Computed values

Calculations on a neutral Al-on-Ga antisite (site 5 of 5) in trigonal Ga$_5$Al$_3$N$_8$ (#156) (48-atom supercell, referenced to the pure elements) with PET-OMat-S (machine-learned potential) yield a defect formation energy of -1.91 eV.
With LDA, we obtain for a neutral Sb monovacancy (next to 3 Al and 1 Ga) in trigonal Ga$_2$AlAsSb$_2$ (#156) (24-atom supercell, referenced to the pure elements) (remark: doubtful: it includes the strain energy of another functional's geometry) a defect formation energy of 3.23 eV.
Calculations on a neutral O interstitial in hexagonal TaSnS$_2$ (#194) (32-atom supercell, referenced to the pure elements) with r2SCAN yield a defect formation energy of -2.08 eV.
Calculations on a neutral N monovacancy (site 1 of 4) in rhombohedral GeSi$_2$N$_4$ (#160) (28-atom supercell, referenced to the pure elements) with LDA yield a defect formation energy of 3.65 eV.
Calculations on a neutral Te monovacancy (site 2 of 3) in monoclinic Ga$_8$Te$_3$Se$_3$S$_2$ (#6) (32-atom supercell, referenced to the pure elements) with PET-OMat-S (machine-learned potential) (remark: doubtful: it includes the strain energy of another functional's geometry) yield a defect formation energy of 1.84 eV.
With PBEsol, we obtain for a neutral Sc monovacancy in NaCl-type scandium monocarbide (54-atom supercell, Sc-rich conditions) a defect formation energy of 7.89 eV.
Calculations on a neutral Y monovacancy in tetragonal YCuAs$_2$ (#129) (32-atom supercell, referenced to the pure elements) with PBEsol yield a defect formation energy of 4.97 eV.
Calculations on a neutral O self-interstitial in hexagonal titanium dioxide (TiO$_2$) (#180) (27-atom supercell, O-rich conditions) with PBE (remark: doubtful: it includes the strain energy of another functional's geometry) yield a defect formation energy of 1.14 eV.
With LDA, we obtain for a neutral H interstitial in monoclinic MoSTe (#8) (27-atom supercell, referenced to the pure elements) (remark: doubtful: it includes the strain energy of another functional's geometry) a defect formation energy of 0.83 eV.
Calculations on a neutral O monovacancy (site 8 of 8) in monoclinic CdZnAl$_4$O$_8$ (#8) (28-atom supercell, referenced to the pure elements) with PBEsol yield a defect formation energy of 2.65 eV.
With PET-OMat-S (machine-learned potential), we obtain for a neutral N vacancy (next to 3 Mo and 3 W) in WMo3N4 (P-6m2) (32-atom cell, from the pure elements) a defect formation energy of 1.44 eV.
Calculations on a neutral Se self-interstitial in trigonal selenium (Se) (#152) (27-atom supercell, referenced to the pure elements) with PET-OMAD-S+D3(BJ) (machine-learned potential) yield a defect formation energy of 2.27 eV.
With PBE, we obtain for a neutral O interstitial in rock-salt tin monophosphide (32-atom supercell, referenced to the pure elements) (remark: doubtful) a defect formation energy of -1.16 eV.
With LDA, we obtain for a neutral Ga monovacancy (3-fold site) in rhombohedral Ga$_2$CS (#160) (28-atom supercell, referenced to the pure elements) (remark: doubtful) a defect formation energy of 5.42 eV.
With PBEsol, we obtain for a neutral Hf monovacancy in a sheet of HfSnS$_2$Se$_2$ (36-atom supercell, referenced to the pure elements) a defect formation energy of 5.74 eV.
With r2SCAN, we obtain for a neutral O self-interstitial in rhombohedral MgNiO$_2$ (#166) (28-atom supercell, referenced to the pure elements) a defect formation energy of 2.45 eV.
Calculations on a neutral Pd-on-Si antisite (next to 4 Pd and 5 Pt) in PtPdSi (Amm2) (36-atom cell, from the pure elements) with SevenNet-l3i5 (machine-learned potential) yield a defect formation energy of 1.79 eV.
Calculations on a neutral Li interstitial in orthorhombic iron diarsenide (FeAs$_2$) (#58) (24-atom supercell, As-rich conditions) with PBE yield a defect formation energy of 1.11 eV.
With RPBE, we obtain for a neutral P monovacancy (next to 6 In) in trigonal In$_2$AlP$_3$ (#164) (24-atom supercell, referenced to the pure elements) (remark: doubtful: it includes the strain energy of another functional's geometry) a defect formation energy of -0.27 eV.
With r2SCAN, we obtain for a neutral Sr monovacancy in tetragonal Sr$_2$NbTiO$_6$ (#123) (30-atom supercell, referenced to the pure elements) (remark: doubtful: it includes the strain energy of another functional's geometry) a defect formation energy of 3.44 eV.
With PBE, we obtain for a neutral S vacancy in Li2Be2GeS (P4mm) (24-atom cell, from the pure elements) a defect formation energy of 3.08 eV.
Calculations on a neutral C-on-N antisite in hexagonal Nb$_3$CN$_2$ (#187) (24-atom supercell, referenced to the pure elements) with PBEsol yield a defect formation energy of 2.32 eV.
Calculations on a neutral Zr-on-Ta antisite in rhombohedral ZrTaC$_2$ (#166) (28-atom supercell, referenced to the pure elements) with r2SCAN yield a defect formation energy of -0.47 eV.
With LDA, we obtain for a neutral vanadium-on-Mo antisite defect in MoVSSe3 (P3m1) (24-atom cell, from the pure elements) (remark: doubtful: it includes the strain energy of another functional's geometry) a defect formation energy of 0.09 eV.